First-principles data

formula; symmetry; system; theory; result
V2Fe5; I4/mmm; -; PBEsol+DMFT; "maximum long-time d-shell magnetic moment in the paramagnetic phase 2.033 μB; largest instantaneous d-electron local moment 2.453 μB"
Sc6In2O; Fm-3m; (111) surface, 15.4 Å film; SevenNet-l3i5 (machine-learned potential); surface formation energy 0.90 J/m^2
BaYNO; Pca2_1; (0 1 0) face, 8.4 Å slab; r2SCAN+rVV10; CBM depth below vacuum 0.89 eV
Li2TiN2; P-3m1; (11-20) surface, 4.6 Å film; GW (G₀W₀@r2SCAN); calculated direct gap Eg,dir 2.834 eV